{"compound": "CH3OH on Mo(321) precovered with 1.2 ethylbenzene molecules per nm²", "system": "1.67 nm² cell, PhEt: ethylbenzene", "method": "rev-vdW-DF2", "shortest O-Mo distance (adsorbate O, surface Mo) [Å]": 2.27, "intramolecular C–H bond length of the adsorbed species [Å]": 1.10, "intramolecular C–O bond length of the adsorbed species [Å]": 1.45, "intramolecular O–H bond length of the adsorbed species [Å]": 1.00}